Calculated properties

monoclinic Gd4N2Se3 (space group C2/m) | r2SCAN | formation energy -2.0 eV/atom